First-principles data

Formula; Space group; Theory; Bulk modulus [GPa]
Ni8Sb; I4/mmm; DFT (r2SCAN); 200